Simulation summary

crystal & space group & method & result \\
\hline
FeCoIr$_{3}$ & R3m & DFT (r2SCAN) & resistivity–mean free path product along the worst axis 16.3 ×10⁻¹⁶ Ω m²; spin polarization of the current 3 % \\
Mg$_{2}$Ni$_{3}$Ir & R-3m & DFT (r2SCAN) & resistivity–mean free path product along the worst axis 12.4 ×10⁻¹⁶ Ω m²; spin polarization of the current 6 % \\
Sn$_{4}$AsSe$_{6}$ & Cc & r2SCAN+rVV10 & resistivity–mean free path product along the worst axis 190 ×10⁻¹⁶ Ω m² \\
BaIrIn$_{3}$ & I4mm & DFT (r2SCAN) & resistivity–mean free path product along the worst axis 21.3 ×10⁻¹⁶ Ω m² \\
Sc$_{4}$NiRh & C2/c & DFT (r2SCAN) & resistivity–mean free path product along the worst axis 41.1 ×10⁻¹⁶ Ω m² \\
Ca$_{2}$NiGa$_{3}$ & P6$_{3}$/mmc & DFT (r2SCAN) & resistivity–mean free path product along the worst axis 23.9 ×10⁻¹⁶ Ω m² \\
V4AlC2S & P-6m2 & DFT (r2SCAN) & resistivity–mean free path product along the worst axis 41.8 ×10⁻¹⁶ Ω m² \\
YMg$_{2}$Sn$_{2}$ & P4/mmm & DFT (r2SCAN) & resistivity–mean free path product along the worst axis 24.2 ×10⁻¹⁶ Ω m² \\